Simulation summary

HSE run on tetragonal CaZn4Ge3 (calcium zinc germanide) [No. 123], neutral missing calcium atom, 32-atom cell finished: density of states within about 0.4 eV of the Fermi energy = 0.178 states/eV per atom
r²SCAN+SOC run on Y6ZnTe2 [P-62m] finished: density of states within about 0.4 eV of the Fermi energy = 1.166 states/eV per atom
HSE run on TiTa2Nb5 [I4/mmm] finished: density of states within about 0.4 eV of the Fermi energy = 1.261 states/eV per atom
r²SCAN run on rhombohedral FeZnSn2O6 (iron zinc tin oxide) [No. 146], cobalt-on-iron substitution, 1 in 4 (remark: doubtful: the cells may differ in a second way, such as a distortion that only some of them made, so their differences needn't come from the stated change) finished: density of states within about 0.4 eV of the Fermi energy = 0.121 states/eV per atom, spin polarization near EF = -90.55 %, total spin moment ms of the cell = 15.22 μB, maximum atom-resolved spin moment = 3.561 μB
r²SCAN+SOC run on Ti5Si3 [P63/mcm], Cd substituting for Ti (15-fold site), 1 in 20 finished: density of states within about 0.4 eV of the Fermi energy = 0.638 states/eV per atom
HSE run on monoclinic Rh5Pt7 intermetallic [No. 12], palladium-on-platinum substitution (next to 6 Pt and 6 Rh), 1 in 21 finished: density of states within about 0.4 eV of the Fermi energy = 1.135 states/eV per atom
rev-vdW-DF2 run on Chevrel phase CaMo6S8 finished: density of states within about 0.4 eV of the Fermi energy = 0.541 states/eV per atom
r²SCAN+rVV10+SOC run on orthorhombic Hf3AlN (hafnium aluminum nitride) [No. 63] finished: density of states within about 0.4 eV of the Fermi energy = 0.467 states/eV per atom
rVV10 run on orthorhombic CuSbSnS4 [No. 74], titanium-on-tin substitution, 1 in 4 finished: density of states within about 0.4 eV of the Fermi energy = 0.265 states/eV per atom
GGA-PBEsol run on rhombohedral Au3ZnSn3 intermetallic [No. 148] finished: density of states within about 0.4 eV of the Fermi energy = 0.393 states/eV per atom
r²SCAN run on tetragonal LaAu6Si2 (lanthanum gold silicide) [No. 123], neutral lanthanum interstitial, 36-atom cell finished: density of states within about 0.4 eV of the Fermi energy = 0.338 states/eV per atom
MVS run on trigonal Ga3Al3N5As [No. 156], neutral fluorine interstitial defect, 48-atom cell finished: density of states within about 0.4 eV of the Fermi energy = 0.055 states/eV per atom
SOGGA run on tetragonal Fe2Pt2PdNi3 intermetallic [No. 99], neutral missing iron atom (next to 4 Ni, 4 Pd and 4 Pt), 32-atom cell finished: density of states within about 0.4 eV of the Fermi energy = 0.917 states/eV per atom, spin polarization near EF = -45.04 %, total spin moment ms of the cell = 33.32 μB, maximum atom-resolved spin moment = 3.107 μB
HISS run on tetragonal TaMoN (tantalum molybdenum nitride) [No. 129], lutetium-on-tantalum substitution, 1 in 8 finished: density of states within about 0.4 eV of the Fermi energy = 0.180 states/eV per atom
vdW-DF run on rhombohedral SrY4Se5 (strontium yttrium selenide) [No. 166] finished: density of states within about 0.4 eV of the Fermi energy = 0.414 states/eV per atom
GGA-PBEsol run on half-Heusler ErAuSn finished: density of states within about 0.4 eV of the Fermi energy = 1.884 states/eV per atom, spin polarization near EF = -81.69 %, maximum atom-resolved spin moment = 2.594 μB
r²SCAN run on monoclinic IrAu2Zn6 intermetallic [No. 12] finished: density of states within about 0.4 eV of the Fermi energy = 0.250 states/eV per atom
optPBE-vdW run on cubic BaAu4Bi intermetallic [No. 216], platinum-on-gold substitution, 1 in 16 finished: density of states within about 0.4 eV of the Fermi energy = 0.373 states/eV per atom
HISS run on Cu3SbS4 [Pmn21], Bi substituting for S (site 3 of 3), 1 in 16 finished: density of states within about 0.4 eV of the Fermi energy = 0.248 states/eV per atom
mBEEF run on tetragonal La4Bi3Te (lanthanum bismuth telluride) [No. 139] finished: density of states within about 0.4 eV of the Fermi energy = 0.376 states/eV per atom
r²SCAN run on tetragonal ScNb2Si2 (scandium niobium silicide) [No. 127], neutral missing niobium atom, 30-atom cell finished: density of states within about 0.4 eV of the Fermi energy = 0.564 states/eV per atom
GGA-PBEsol run on Zr3TiO [Pm-3m] finished: density of states within about 0.4 eV of the Fermi energy = 0.900 states/eV per atom
TM run on rocksalt InAs finished: density of states within about 0.4 eV of the Fermi energy = 0.551 states/eV per atom
HSE03 run on tetragonal YPdZnGe2 (yttrium palladium zinc germanide) [No. 119], lithium-on-palladium substitution, 1 in 5 finished: density of states within about 0.4 eV of the Fermi energy = 0.194 states/eV per atom
r²SCAN run on trigonal Ta5WAl2C4 (tantalum tungsten aluminum carbide) [No. 164], neutral missing tungsten atom, 48-atom cell finished: density of states within about 0.4 eV of the Fermi energy = 0.245 states/eV per atom
GGA-PBEsol run on monoclinic Ti2ZnO (titanium zinc oxide) [No. 11], neutral missing zinc atom, 32-atom cell (remark: doubtful: it relaxed to a cell whose proportions differ from the given one's by over 8%) finished: density of states within about 0.4 eV of the Fermi energy = 0.737 states/eV per atom
DFT-LDA run on Zr [Fm-3m], Hf substituting for Zr, 1 in 27 finished: density of states within about 0.4 eV of the Fermi energy = 1.496 states/eV per atom
AM05 run on monoclinic In5N3P2 [No. 8], tin-on-indium substitution (site 3 of 5), 1 in 15 finished: density of states within about 0.4 eV of the Fermi energy = 0.085 states/eV per atom
MS-PBEl run on mitrofanovite Pt3Te4 [No. 166], aluminum-on-platinum substitution (next to 3 Pt and 3 Te), 1 in 12 finished: density of states within about 0.4 eV of the Fermi energy = 0.368 states/eV per atom
GGA-PBEsol run on ZrTiMoIr [F-43m], Mn substituting for Ti, 1 in 8 finished: density of states within about 0.4 eV of the Fermi energy = 0.690 states/eV per atom, spin polarization near EF = 6.91 %, total spin moment ms of the cell = 0.573 μB, maximum atom-resolved spin moment = 2.029 μB
r²SCAN run on Ruddlesden-Popper Sr3Fe2O7, nitrogen-on-oxygen substitution (site 1 of 3), 1 in 28 finished: density of states within about 0.4 eV of the Fermi energy = 0.179 states/eV per atom, spin polarization near EF = 14.23 %, total spin moment ms of the cell = 30.36 μB, maximum atom-resolved spin moment = 3.300 μB
r²SCAN run on SrMgHfPt2 [I-4m2], Pd substituting for Pt, 1 in 10 finished: density of states within about 0.4 eV of the Fermi energy = 0.627 states/eV per atom